Computed values

Formula; Symmetry; System; Theory; Result; measured
Al5P4As; R3m; Ge substituting for P (site 1 of 4), 1 in 12; PBE; "a-axis length 3.943 Å; lattice parameter c 48.29 Å; average nearest-neighbor distance at the 4-coordinate dopant site 2.466 Å; change in average atomic volume 1.137 %"; -
RuGeS; Pmn2_1; -; r2SCAN; "a-axis length 2.969 Å; b-axis length 5.312 Å; lattice parameter c 6.064 Å"; -
ScSbSe2Te; R3m; -; PBE+D3(BJ); "a-axis length 3.983 Å; lattice parameter c 28.63 Å; volumetric mass density 5.728 g/cm³; average nearest-neighbour interatomic distance 2.791 Å; average layer spacing d_avg 9.543 Å"; -
TiMo; Cmmm; -; PBE; "a-axis length 3.174 Å; b-axis length 4.664 Å; lattice parameter c 4.309 Å; volumetric mass density 7.488 g/cm³; average nearest-neighbour interatomic distance 2.676 Å; shortest nearest-neighbor distance 2.676 Å"; -
In2GaPAs2; Cm; -; PBEsol; "a-axis length 13.74 Å; b-axis length 4.152 Å; lattice parameter c 5.881 Å; volumetric mass density 5.250 g/cm³; average nearest-neighbour interatomic distance 2.457 Å; angle β between the conventional lattice vectors a and c 115.2 degrees"; -
rock-salt hafnium(IV) carbide; -; -; LDA; a-axis length 4.578 Å; a = 4.65 Å (fcc)
AgCu2Sn; Pmmn; -; PBEsol; "a-axis length 4.417 Å; b-axis length 5.803 Å; lattice parameter c 4.780 Å; volumetric mass density 9.587 g/cm³; average nearest-neighbour interatomic distance 2.699 Å; shortest nearest-neighbor distance 2.699 Å"; -
CoNiSi4; Pmmn; Pt_Co, 1 in 4; PBE; "a-axis length 3.852 Å; b-axis length 5.423 Å; lattice parameter c 7.733 Å; average nearest-neighbor distance at the 8-coordinate dopant site 2.477 Å; change in average atomic volume 3.607 %"; -
Sb3TeSe2; P-3m1; S_Te, 1 in 8; PBE+D3(BJ); "a-axis length 4.149 Å; lattice parameter c 22.39 Å; average nearest-neighbor distance at the 6-coordinate dopant site 3.002 Å; change in average atomic volume -0.929 %"; -
YGaAlN3; Cm; Zn substituting for Al, 1 in 6; PBE; "a-axis length 5.884 Å; b-axis length 10.32 Å; lattice parameter c 5.215 Å; average nearest-neighbor distance at the 4-coordinate dopant site 2.047 Å; change in average atomic volume 0.831 %"; -
BiSbTe3; R3m; Ti substituting for Bi, 1 in 7; PBE+D3(BJ); "a-axis length 4.308 Å; lattice parameter c 29.90 Å; average nearest-neighbor distance at the 6-coordinate dopant site 2.851 Å; change in average atomic volume -1.359 %"; -
ordered W0.5Mo0.5S2; P-6m2; Fe_Mo, 1 in 4; PBE+D3(BJ); "a-axis length 3.150 Å; lattice parameter c 12.05 Å; average nearest-neighbor distance at the 6-coordinate dopant site 2.325 Å; change in average atomic volume -0.524 %"; -